crystal; system; method; remark; net Bader charge of Ca [e]; net spin magnetization [Bohr magnetons]
Ca_i in amorphous La2O3; charge +2, mean over cells' lowest sites; r2SCAN; a learned potential made the glass; 1.53; 0.0